When heavily doped SiGe (F-43m) with 3.12% substitution of Si by Mg ([Mg] = 7.3×10²⁰ cm⁻³) (ordered alloy, periodic array of neutral dopants, at the undoped r2SCAN lattice, no spin-orbit coupling) is calculated with HSE06 on r2SCAN geometries (remark: not checked against measurements; unreliable, as the coarse k-mesh may polarize the carriers falsely; its carriers are neither clearly free nor bound), the spin splitting at the bottom of the conduction band (E_minority − E_majority) is 0.014 eV.